r2SCAN gives ScZrN2 (space group R-3m) (spin-orbit: if heavy) a phonon-limited resistivity at 300 K along the best direction in r2SCAN, with any correction for spin-orbit coupling of 12.97 μΩ cm, a ratio of the highest to the lowest resistivity by direction in r2SCAN, with any correction for spin-orbit coupling of 1.08, a phonon-limited resistivity at 77 K by Ziman's formula in r2SCAN, with any correction for spin-orbit coupling of 0.72 μΩ cm, a rise of the phonon-limited resistivity with temperature at 300 K in r2SCAN, with any correction for spin-orbit coupling of 0.476 % per K, a Drude lifetime of the electrons at 300 K of 8.6 fs and a plasma energy in r2SCAN of 6.55 eV.